{"formula": "AuMoPt2", "sg": "No. 123", "xc": "LDA", "formation energy from the elements [eV atom⁻¹]": -0.25}
{"formula": "ZrPtAl", "sg": "P-62m", "xc": "SevenNet-0 (machine-learned potential)", "formation energy from the elements [eV atom⁻¹]": -1.06}
{"formula": "AlLaS2", "sg": "No. 31", "xc": "mBEEF", "formation energy from the elements [eV atom⁻¹]": -1.59}
{"formula": "TaNi2Si2", "sg": "I4/mmm", "xc": "LDA", "formation energy from the elements [eV atom⁻¹]": -0.58}
{"formula": "BGaInP3", "sg": "No. 156", "xc": "PET-OMat-S+D3(BJ) (machine-learned potential)", "formation energy from the elements [eV atom⁻¹]": -0.02}
{"formula": "AgGeP", "sg": "No. 160", "xc": "r2SCAN+rVV10", "formation energy from the elements [eV atom⁻¹]": 0.22}
{"formula": "Al2Ga2In3P7", "sg": "No. 160", "xc": "GGA-PBEsol", "formation energy from the elements [eV atom⁻¹]": -0.34}
{"formula": "P2RuW", "sg": "No. 194", "xc": "HSE", "formation energy from the elements [eV atom⁻¹]": -0.50}